DFT results

YWN₃ [Pm, No. 6], substitutional phosphorus on the nitrogen site (PN) (site 2 of 3), site fraction 1/21 by r²SCAN+D3(BJ)-ATM+SOC (remark: doubtful: it includes the strain energy of another functional's geometry) → energy of substitution 1.93 eV
Nb₂GaC MAX phase [P6₃/mmc, No. 194], substitutional germanium on the gallium site (GeGa), site fraction 1/8 by r2SCAN meta-GGA → energy of substitution 0.13 eV
α-NiMoO₄ [C2/m, No. 12], substitutional platinum on the nickel site (PtNi) (site 2 of 2), site fraction 1/4 by r²SCAN+rVV10 → energy of substitution 3.67 eV
Be₂CuGaS₄ [I4̄2m, No. 121], substitutional silicon on the gallium site (SiGa), site fraction 1/4 by SevenNet-l3i5 (machine-learned potential) → energy of substitution 0.81 eV